crystal; space group; case; functional; remark; result
HfNbV₂O₈; #3; -; PET-OMat-S (machine-learned potential); without LO-TO splitting; highest phonon wavenumber at q = 0 (without LO–TO splitting) 779 1/cm
WSSe; P-3m1; -; GFN1-xTB (tight binding); -; direction-averaged hole mass mh (harmonic mean) 0.752 m₀
AuAg; #187; -; EAM (force field); -; E − E(R3̄m) 3.15 meV per atom
ordered W₀.₇₅Mo₀.₂₅Se₂; #25; -; PBE+D3(BJ); -; volume 20 Å³/atom
ordered Sn₀.₅Ge₀.₅; #216; -; LDA; doubtful; mean density of states in a window of roughly ±0.2 eV centred on EF 0.056 states/eV per atom
ordered In₀.₅Ga₀.₅Te; #156; -; LDA; -; volume 31 Å³/atom
Na₂PtH₆; #225; biaxially strained by +3% in the (001) plane; GW (G0W0@PBE); -; theoretical bandgap energy 5.7 eV
HfSi₄C₃Ge₂; #156; -; PBEsol; -; "mass density 5.713 g/cc; mean NN distance 2.077 Å; cell length a 3.099 Å; unit-cell edge length c 16.50 Å; ⟨d⟩ from the Hf site to its 10 NNs 2.970 Å"
SrPbSn₂Se₆; #123; -; r2SCAN; -; mean density of states in a window of roughly ±0.2 eV centred on EF 0.395 states/eV per atom
ordered Ru₂Ge₀.₅Si₀.₅; #187; -; LDA; -; magnetic moment 0.0 μ_B/atom
Ga₂AlN₂Sb; #156; -; MACE-MPA-0 (machine-learned potential); -; volume 17 Å³/atom
4H-SiC; #186; under uniaxial strain of +1% in the [0001] direction; PET-OMAD-S (machine-learned potential); -; "strain-induced change in total energy 1.675 meV per atom; stress along the uniaxial loading direction (positive for tension) 5.093 GPa"
Li₄AlGa₃O₈; #1; biaxially strained by -1.2% in the (001) plane; PET-OMAD-S+D3(BJ) (machine-learned potential); -; volume 10 Å³/atom
GaAl3O6; Pm; -; PBE; -; direction-averaged hole mass mh (harmonic mean) 0.771 m₀
In₂GaAlO₆; #187; -; MS2; doubtful; direction-averaged hole mass mh (harmonic mean) 1.934 m₀
half-Heusler HfPtGe; F-43m; -; GW (G0W0@PBE); -; theoretical Eg (direct) 1.924 eV
chalcopyrite AgAlTe₂; -; biaxially strained by +1.6% in the (001) plane; r2SCAN; -; average electron effective mass 0.13 m₀
SnSi2; I4/mmm; -; PBE; doubtful: it includes the strain energy of another functional's geometry; E − E(P3̄m1) 197.4 meV per atom
ordered Cs₀.₅Li₀.₅Ge; #44; -; PET-MAD-S 1.6 (machine-learned potential); doubtful: it relaxed to a cell whose proportions differ from the given one's by over 8%; volume 46 Å³/atom
NbReGe₂Si₂; #8; biaxially strained by -0.5% in the (001) plane; MACE-MPA-0 (machine-learned potential); -; volume 14 Å³/atom
HfTi₂VS₈; #47; biaxially strained by -1% in the (100) plane; PBE; -; magnetic moment 0.1 μ_B/atom
TiTa5Ru6; P2/m; -; MACE-MPA-0 (machine-learned potential); without LO-TO splitting; highest phonon wavenumber at q = 0 (without LO–TO splitting) 252 1/cm
Cd₃SSeTe; #156; biaxially strained by +3% in the (0001) plane; r2SCAN; -; theoretical Eg (direct) 0.547 eV
Y₂MnCrO₆; #187; -; r2SCAN; -; "mean density of states in a window of roughly ±0.2 eV centred on EF 0.130 states/eV per atom; spin polarization P close to the Fermi level 100 %; maximum atom-resolved spin moment 3.188 Bohr magnetons"